Computed values

| compound | space group | system | functional | remark | result |
|---|---|---|---|---|---|
| rutile GeO2 | - | germanium-site copper, most stable geometry for each charge state | DD-r2SCAN | not checked against measurements | acceptor level (0/-1) above E_v 0.97 eV; pressure derivative of the (0/-1) level position above the valence-band maximum -7 meV/GPa; d[E_C − ε(0/-1)]/dP 59 meV/GPa |
| zircon (ZrSiO4) | - | silicon-site aluminum | HSE06 | the host's gap may be too narrow; not checked against measurements | acceptor level (0/-1) above E_v 0.62 eV; acceptor level (0/-1) below E_c 5.83 eV |
| Si2ON2 | Cmc21 | Sn on Si's site | DD-RSH-CAM | the host's gap may be too wide | transition level (0/-2) above E_v 5.89 eV; transition level (0/-2) below E_c 2.22 eV |
| B-site tin with a neighboring hydrogen adatom in a substrate-free single layer of h-BN | - | - | rev-vdW-DF2 | such values missed their lab check | acceptor level (0/-1) above E_v 4.04 eV; CTL (0/-1) w.r.t. vacuum -1.93 eV |
| alpha-SnO | P4/nmm | tin-site indium | DD-RSH-CAM + a hydrogenic model with r2SCAN's band mass | an unsure finite-size correction; the host's gap may be too wide; this method missed its lab check | acceptor level (0/-1) above E_v 0.11 eV; acceptor level (0/-1) below E_c 0.39 eV |
| ferroelectric LiNbO3 | - | lithium-site silicon | r2SCAN with HSE06 band edges + a polaron self-interaction correction | the host's gap is unsure | triple donor level (+3/+2) above E_v 4.32 eV; triple donor level (+3/+2) below E_c 0.71 eV |
| zinc-blende SiC | - | carbon-site barium | G0W0 from r2SCAN + r2SCAN relaxation energies | an unsure finite-size correction; not converged with the cell's size; not checked against measurements | transition level (+4/+3) above E_v 0.72 eV |
| O at an interstitial site in a-Ga2O3 | - | site where the 0 charge state forms a peroxide anion, each O coordinated to two Ga, at 1.93 and 1.96 Å for one O and 2.03 and 2.12 Å for the other | HSE06 (relaxed in HSE06) | a learned potential made the glass; not checked against measurements, and a related check on crystals missed; one site in one model | transition level (0/-2) above E_v 1.67 eV |